Computed values

r²SCAN gives Y3RuO7 (Amm2) a Bader volume averaged over Y sites of 12.4 Å3, a Bader volume averaged over Ru sites of 9.7 Å3 and a Bader volume averaged over O sites of 13.3 Å3.
r2SCAN+rVV10 predicts that Ca2CeThP4 (P2/m) has an effective mass of electrons along the crystallographic b axis of 6.8 mₑ, an electron effective mass along a direction 10° from [101] of 11 mₑ and an electron effective mass along a direction 9° from [101̄] of 23 mₑ.